Simulation summary

Formula & Space group & System & Method & Remark & Lowest optical phonon at the zone centre (negative if imaginary) [cm⁻¹] \\
\hline
B20 nickel monosilicide & - & -3% isotropic strain within the (001) plane & MACE-MPA-0 (machine-learned potential) & - & 131.2 \\
Ge₃SiC₄ & Pm & - & GFN1-xTB (tight binding) & doubtful: it relaxed to a cell whose proportions differ from the given one's by over 8% & 74.92 \\